At the LAK level, a V_Nb^{0} center in tetragonal Pd6NbSc in #123 (cell size N_atoms = 32) shows a DOS near EF (about ±0.4 eV) of 0.452 states/eV per atom.
According to r2SCAN, Sc substituting for Ta (site 1 of 3) in Ta6MoC7 in C2/m (1 in 18) has a DOS near EF (about ±0.4 eV) of 0.319 states/eV per atom.
At the r2SCAN level, Mn substituting for Cu (site 1 of 2) in Cu3AsS4 in I-42m (1 in 12) shows a DOS near EF (about ±0.4 eV) of 0.225 states/eV per atom, a DOS spin polarization near EF of -10.36 %, a net magnetic moment of the simulation cell (spin only) of 4.348 μB and a largest local magnetic moment (spin contribution) of 4.157 μB.
At the PBEsol level, tetragonal AlGaAu2Ba in #119 shows a DOS near EF (about ±0.4 eV) of 0.523 states/eV per atom.
At the HSE12s level, a neutral Al-on-Cu antisite (site 3 of 3) in Ti5Cu3Al2 in P3m1 (40-atom cell) shows a DOS near EF (about ±0.4 eV) of 0.566 states/eV per atom.
At the LDA level, antiperovskite AlTi3C shows a DOS near EF (about ±0.4 eV) of 0.699 states/eV per atom.
At the HSE06 level, tetragonal MoLuRa2O6 in #139 shows a DOS near EF (about ±0.4 eV) of 0.365 states/eV per atom.
At the r2SCAN level, hexagonal Rh3Ta in #194 shows a DOS near EF (about ±0.4 eV) of 0.552 states/eV per atom.
At the optB88-vdW level, Ta2NbTe4 in Pm shows a DOS near EF (about ±0.4 eV) of 0.449 states/eV per atom.
According to AM05, a Cu_Pd center in tetragonal AgPd2V in #123 (1/16 substitution) has a DOS near EF (about ±0.4 eV) of 0.851 states/eV per atom.
According to vdW-DF, an In_Pd center (site 1 of 3) in tetragonal AgPd4Ca2Sb3 in #115 (In doping level: 12.5%) has a DOS near EF (about ±0.4 eV) of 0.474 states/eV per atom.
According to HSE06, tetragonal Cu2TaTiGe4 in #99 has a DOS near EF (about ±0.4 eV) of 0.181 states/eV per atom.
At the HSE12s level, tetragonal Ti8N4O in #115 shows a DOS near EF (about ±0.4 eV) of 0.438 states/eV per atom.
At the PBEsol level, MnFeCo5 in P2/m (remark: doubtful) shows a DOS near EF (about ±0.4 eV) of 1.313 states/eV per atom, a DOS spin polarization near EF of -32.73 %, a largest local magnetic moment (spin contribution) of 1.651 μB and a mixing energy relative to Mn2Co5 and Fe2Co5 in the R-3m structure of -11.32 meV/atom.
At the HSE06+D3(BJ) level, monoclinic TaTi2HfS2Te5Se in #6 shows a DOS near EF (about ±0.4 eV) of 0.355 states/eV per atom.
At the LDA level, Pt substituting for Ir in CaIrO3 in P6322 (1 in 6) shows a DOS near EF (about ±0.4 eV) of 0.387 states/eV per atom.
At the r2SCAN level, Cd substituting for Mg in MgScCu2 in Fm-3m (1 in 8) shows a DOS near EF (about ±0.4 eV) of 0.586 states/eV per atom.
According to HSE06, a neutral Ru vacancy in Nb2MoRu in Fm-3m (32-atom cell) has a DOS near EF (about ±0.4 eV) of 0.280 states/eV per atom.
According to r2SCAN, a Ca_Al^{0} center (next to 6 Al and 4 Ni) in orthorhombic Al7Ni5Ca in #44 (cell size N_atoms = 26) has a DOS near EF (about ±0.4 eV) of 0.483 states/eV per atom.
At the r2SCAN level, Li substituting for Ca in CaCu2O3 in Pmmn (1 in 8) shows a DOS near EF (about ±0.4 eV) of 0.255 states/eV per atom.
According to LDA, tetragonal Zn2Ni2Co2ZrHf in #115 has a DOS near EF (about ±0.4 eV) of 0.728 states/eV per atom.
According to PBEsol, a W_Fe center (site 5 of 7) in orthorhombic NiPt2Co2Fe11 in #25 (1/22 substitution) (remark: doubtful: it relaxed to a cell whose proportions differ from the given one's by over 8%) has a DOS near EF (about ±0.4 eV) of 0.935 states/eV per atom, a DOS spin polarization near EF of -37.54 %, a net magnetic moment of the simulation cell (spin only) of 61.69 μB and a largest local magnetic moment (spin contribution) of 2.736 μB.
At the HISS level, Mg substituting for In in Zr2InC in R-3m (1 in 7) shows a DOS near EF (about ±0.4 eV) of 0.269 states/eV per atom.
At the optB88-vdW level, monoclinic V5KS8 in #12 shows a DOS near EF (about ±0.4 eV) of 0.759 states/eV per atom, a DOS spin polarization near EF of 54.89 % and a largest local magnetic moment (spin contribution) of 1.837 μB.